Calculated properties

At the PBE level, orthorhombic YAlO$_{3}$ (space group Pnma) shows a theoretical smallest direct gap of 5.678 eV.